{"compound": "Mo₅WAl₈", "space_group": "Amm2", "method": "PBEsol", "theoretical energy gap [eV]": 0.00}
{"compound": "Y₅PtS₄(100) surface", "space_group": "I4/mmm", "system": "3.9 Å thin film", "method": "r2SCAN+SOC", "theoretical energy gap [eV]": 0.00}